hcp Ru (P63/mmc); N12; density of states within about 0.4 eV of the Fermi level 0.835 states/eV per atom
TiAl3-type TaPd3, Pd-site Sc (site 1 of 2), sublattice concentration 1/27; HSE; density of states within about 0.4 eV of the Fermi level 0.350 states/eV per atom
Ta4V2C3 (P3m1); mBEEF; density of states within about 0.4 eV of the Fermi level 0.379 states/eV per atom
Mn2CoIn (F-43m); r²SCAN (remark: doubtful); density of states within about 0.4 eV of the Fermi level 0.439 states/eV per atom; spin polarisation near the Fermi level 20.47 %; largest spin moment on one atom 3.878 μB
CaCuPtGe2 (I-4m2), neutral Ge-site vacancy, simulation box of 25 atoms; r²SCAN; density of states within about 0.4 eV of the Fermi level 0.397 states/eV per atom
Ag2TeS (Cmc21); GGA-PBEsol; density of states within about 0.4 eV of the Fermi level 0.166 states/eV per atom
Hf2TaNbGe2 (Immm), Hf-site Ti, sublattice concentration 1/10; r²SCAN; density of states within about 0.4 eV of the Fermi level 0.451 states/eV per atom
LaNiO3 (R-3c), Ru substituting for Ni, 12.5% Ru; HSEsol (remark: doubtful); density of states within about 0.4 eV of the Fermi level 0.000 states/eV per atom
Ba2SrIn (P1), Ba-site Ca (11-fold site), sublattice concentration 1/16; HSE (remark: doubtful: this method may have relaxed the cell to another structure than the given one); density of states within about 0.4 eV of the Fermi level 0.899 states/eV per atom
HfTa2Nb5N8 (P1); GGA-PBEsol; density of states within about 0.4 eV of the Fermi level 0.256 states/eV per atom
Zr3TaS8 (R-3m), Ta-site Bi, sublattice concentration 1/4; HISS; density of states within about 0.4 eV of the Fermi level 0.188 states/eV per atom
cubic perovskite BaNbO3 (Pm-3m), Rh substituting for Nb, 1 in 7; GGA-PBEsol; density of states within about 0.4 eV of the Fermi level 0.304 states/eV per atom